Simulation summary

GGA-PBEsol predicts that Al₁₆RhCuRu₆ (C2/m) has a cell volume per atom of 13.8 A^3/atom.

GGA-PBEsol gives a neutral vacancy on the Al sublattice (site 4 of 5) in Al₇AuSr₂ (P4mm) (40-site supercell, all Δμ = 0 relative to the elemental phases) a defect formation enthalpy ΔH_f of 1.69 eV.

DFT-LDA gives NbZr₃Te₈ (R3̄m) a DOS within ~0.4 eV of E_F of 0.477 states/eV per atom.

r²SCAN gives cesium hexabromouranate(IV) (Fm3̄m) (remark: doubtful: it includes the strain energy of another functional's geometry) a formation enthalpy of -2.02 eV per atom.